Compound; Functional; Remark; Φ_Bn [eV]; Φ_Bp [eV]
CsCl-type YAg(100) contact on cubic RuS2(100); r²SCAN+rVV10 with HSE06 band edges; this method failed a lab check: a barrier's change between two metals on one substrate; 0.207; 1.54